PET-OMat-S (machine-learned potential) predicts that RuS$_2$ in Pa-3 (on the lattice of RuSe2) (remark: without LO-TO splitting) has a maximum zone-center phonon frequency (no LO-TO splitting) of 319 cm-1.

rSCAN gives Sc3InGa2N6 in C2 (on the lattice of Sc3InAl2N6) a theoretical band gap E$_g$ of 2.03 eV.